First-principles data

1. Y₂MoN₂O₂ (P6̄m2, No. 187): SCAN (remark: doubtful) spin polarisation near the Fermi level -35.24 %
2. In3GaSb4 (P3m1), +4.5% biaxial strain in the (0001) plane: RPBE (remark: doubtful) density of states within about 0.2 eV of the Fermi level 0.058 states/eV per atom
3. CdNiTe₂ (R3̄m, No. 166): DFT-PBEsol formation energy -0.2 eV per atom
4. LiIrIn₂ (Fm3̄m, No. 225): DFT-PBE bulk modulus 104 GPa
5. gamma-titanium monohydride (P4₂/mmc, No. 131), -2.4% biaxial strain parallel to (001): DFT-PBEsol (remark: doubtful) energy relative to the unstrained cell 7.502 meV/atom
6. CoNi₄Pd₅ (P6̄m2, No. 187): PET-OMat-S (machine-learned potential) shear modulus (Hill average) 58.00 GPa, Young's modulus (Hill average) 156.9 GPa, elastic constant C11 262.4 GPa, elastic constant C12 139.9 GPa, elastic constant C13 126.2 GPa, elastic constant C33 287.1 GPa
7. NbV₃O₈ (Cm, No. 8), ferromagnetic configuration: DFT-PBE density of states within about 0.4 eV of the Fermi level 0.417 states/eV per atom, spin polarisation near the Fermi level 90.55 %, largest spin moment on one atom 1.019 μB
8. Al3InN4 (Pm-3m), at 3 GPa: DFT-PBE mean electronic relative permittivity 5.883
9. TiSiO4 (I-4), +1% biaxial strain in the (110) plane: DFT-HSE06 calculated smallest direct gap 5.884 eV
10. InTe (indium monotelluride), two-dimensional structure, lattice fixed to that of InSe: DFT-HSE06 electron affinity 3.5 eV
11. Fe3Si (Pm-3m): DFT-r2SCAN (remark: without LO-TO splitting) highest zone-center phonon frequency 356 cm⁻¹
12. Pt₅PdGe₂Si (Amm2, No. 38): PET-OMat-S (machine-learned potential) (remark: without LO-TO splitting) highest zone-center phonon frequency 317 cm⁻¹